Calculated properties

* α-cristobalite SiO2(101) with 4.9 single silanols per nm², band of the Si-O stretch of OH bonded to Si (mixed with the motion of the slab's own bonds; 3 modes per cell) at the reacting site after the step Ga-O-H* + HfCl4 → Ga-O-HfCl3* + HCl (earlier: GaMe3 binds at O-H and loses Me as CH4, then H2O replaces the grafted group's Me with OH, releasing CH4 (twice)), 1.6 nm² cell: PBEsol (remark: such values missed their lab check in r2SCAN+rVV10; another conformer than in r2SCAN+rVV10; the product may have lower forms) harmonic wavenumber (intensity-weighted mean) 956 cm-1